r2SCAN run on CaAu4Bi in F-43m (remark: metallic, and in good metals electrons carry most of the heat) finished: bulk over shear modulus = 3.82, longitudinal sound speed = 3.17 km/s, transverse sound speed = 1.40 km/s, mean sound speed = 1.58 km/s, Debye temperature = 170 K, minimum lattice thermal conductivity = 0.43 W/(m K)
r2SCAN run on InGa7O12 in P-1 finished: bulk over shear modulus = 2.32, longitudinal sound speed = 6.73 km/s, transverse sound speed = 3.52 km/s, mean sound speed = 3.94 km/s, Debye temperature = 528 K, minimum lattice thermal conductivity = 1.6 W/(m K)
r2SCAN run on Sc2RhCuIn4 in Amm2 (remark: metallic, and in good metals electrons carry most of the heat) finished: bulk over shear modulus = 2.52, longitudinal sound speed = 4.45 km/s, transverse sound speed = 2.27 km/s, mean sound speed = 2.54 km/s, Debye temperature = 279 K, minimum lattice thermal conductivity = 0.68 W/(m K)
r2SCAN run on YNi2Si3 in I4/mmm (remark: metallic, and in good metals electrons carry most of the heat) finished: bulk over shear modulus = 1.73, longitudinal sound speed = 6.82 km/s, transverse sound speed = 3.90 km/s, mean sound speed = 4.33 km/s, Debye temperature = 523 K, minimum lattice thermal conductivity = 1.3 W/(m K)
r2SCAN run on Li3Sr2C6O6N6F in P6_3/m finished: bulk over shear modulus = 2.20, longitudinal sound speed = 6.00 km/s, transverse sound speed = 3.19 km/s, mean sound speed = 3.57 km/s, Debye temperature = 488 K, minimum lattice thermal conductivity = 1.5 W/(m K)
r2SCAN run on Ti3Pd4As4 in Pm (remark: metallic, and in good metals electrons carry most of the heat) finished: bulk over shear modulus = 2.65, longitudinal sound speed = 5.13 km/s, transverse sound speed = 2.57 km/s, mean sound speed = 2.89 km/s, Debye temperature = 336 K, minimum lattice thermal conductivity = 0.88 W/(m K)
r2SCAN run on Fe3Pt in R-3m (remark: metallic, and in good metals electrons carry most of the heat) finished: bulk over shear modulus = 2.79, longitudinal sound speed = 5.04 km/s, transverse sound speed = 2.48 km/s, mean sound speed = 2.79 km/s, Debye temperature = 352 K, minimum lattice thermal conductivity = 1.0 W/(m K)
r2SCAN run on Ba3In2O6 in I4/mmm finished: bulk over shear modulus = 2.40, longitudinal sound speed = 4.94 km/s, transverse sound speed = 2.56 km/s, mean sound speed = 2.86 km/s, Debye temperature = 329 K, minimum lattice thermal conductivity = 0.83 W/(m K)